Computed values

* Si5C (space group I-4m2), N substituting for C, 1 in 5: DFT-r2SCAN density of states within about 0.4 eV of the Fermi level 0.098 states/eV per atom